r2SCAN+rVV10 predicts that Ca$_2$AuBi (P4/mmm, no. 123) has a minimum Ca–Au interatomic distance of 3.26 Å and a minimum Ca–Bi interatomic distance of 3.26 Å.

r²SCAN gives TaNiSi (P2$_1$/m, no. 11) a minimum Ni–Si interatomic distance of 2.28 Å and a minimum Ta–Si interatomic distance of 2.53 Å.

r²SCAN predicts that Ag$_6$AuZn$_5$ (Immm, no. 71) has a minimum Ag–Zn interatomic distance of 2.67 Å and a minimum Ag–Au interatomic distance of 2.86 Å.

r²SCAN predicts that Ba$_2$YPuO$_6$ (C2/m, no. 12) has a minimum Pu–O interatomic distance of 2.14 Å, a minimum Y–O interatomic distance of 2.25 Å and a minimum Ba–O interatomic distance of 2.70 Å.

r²SCAN gives Ni$_4$PtCu$_4$ (I4/mmm, no. 139) a first-neighbor distance r(Ni–Ni) of 2.47 Å, a first-neighbor distance r(Cu–Cu) of 2.50 Å and a minimum Pt–Cu interatomic distance of 2.56 Å.

r2SCAN+rVV10 predicts that C$_7$H$_7$NO$_4$Se (P2$_1$2$_1$2$_1$, no. 19) has a minimum H–O interatomic distance of 1.00 Å, a minimum H–N interatomic distance of 1.01 Å, a minimum C–H interatomic distance of 1.08 Å, a minimum C–O interatomic distance of 1.26 Å, a first-neighbor distance r(C–C) of 1.38 Å and a minimum O–Se interatomic distance of 1.67 Å.

r²SCAN gives MgNiPdIn (F-43m) a minimum Mg–Ni interatomic distance of 2.72 Å, a minimum Mg–Pd interatomic distance of 2.72 Å and a minimum Ni–In interatomic distance of 2.72 Å.

r2SCAN+rVV10 gives C14H12CdN6O6 (P21/c) a minimum O–H interatomic distance of 0.98 Å, a minimum N–H interatomic distance of 1.03 Å, a minimum C–H interatomic distance of 1.08 Å, a minimum C–O interatomic distance of 1.24 Å, a minimum C–N interatomic distance of 1.31 Å and a first-neighbor distance r(C–C) of 1.38 Å.

r²SCAN gives In3Ga9Al2 (Immm) a first-neighbor distance r(Ga–Ga) of 2.61 Å, a minimum Ga–Al interatomic distance of 2.74 Å and a minimum In–Ga interatomic distance of 3.06 Å.

r²SCAN predicts that RuRh$_2$Pt (I4/mmm, no. 139) has a first-neighbor distance r(Rh–Rh) of 2.70 Å and a minimum Ru–Pt interatomic distance of 2.70 Å.

r²SCAN gives Sr2Rh4SnBi3 (P-4m2) a minimum Rh–Bi interatomic distance of 2.69 Å, a minimum Rh–Sn interatomic distance of 2.69 Å and a minimum Sr–Bi interatomic distance of 3.53 Å.

r2SCAN+rVV10 predicts that Ca$_3$SnI$_2$ (Immm, no. 71) has a minimum Ca–Sn interatomic distance of 3.05 Å and a minimum Ca–I interatomic distance of 3.19 Å.

r2SCAN+U gives K2NpW3O12 (R-3m) a minimum W–O interatomic distance of 1.89 Å, a minimum Np–O interatomic distance of 2.23 Å and a minimum K–O interatomic distance of 2.78 Å.

r2SCAN+U gives Sr$_6$Ca$_2$Co$_3$Fe$_5$O$_{24}$ (P2, no. 3) a minimum Co–O interatomic distance of 1.77 Å, a minimum Fe–O interatomic distance of 1.85 Å, a minimum Ca–O interatomic distance of 2.51 Å and a minimum Sr–O interatomic distance of 2.58 Å.

r2SCAN+U gives CoFeAlO$_4$ (P4$_1$22, no. 91) a minimum Al–O interatomic distance of 1.91 Å, a minimum Co–O interatomic distance of 1.97 Å and a minimum Fe–O interatomic distance of 2.02 Å.

r2SCAN+rVV10 gives FrHgAs (P6$_3$/mmc, no. 194) a minimum Hg–As interatomic distance of 2.65 Å and a minimum Fr–Hg interatomic distance of 3.94 Å.